Computed values

When an isolated sheet of ordered Hf0.5Zr0.5PI is calculated with DFT-PBE, the ionization energy is 5.50 eV.